compound, space group, method, formation energy [eV/atom]
monoclinic sodium tetrafluoroaluminate, No. 5, DFT (r2SCAN), -3.6